DFT results

PET-OMat-S (machine-learned potential) predicts that Mn2Co4TlGa in R-3m has a lowest optical phonon at the zone centre (negative if imaginary) of 98.90 cm⁻¹.

MS2 gives C4Si3Sn in P-43m (+1% uniaxial strain along [111], other dimensions held) a computed band gap of 1.89 eV.

GGA-PBE predicts that WTeO6 in P4/mmm (remark: doubtful: it includes the strain energy of another functional's geometry) has an energy of formation of -1.40 eV per atom.

PBE0@PBE gives β-gallium mononitride a computed smallest direct gap of 3.389 eV. When it is measured, the band gap is 3.3 eV (zincblende, 0 K).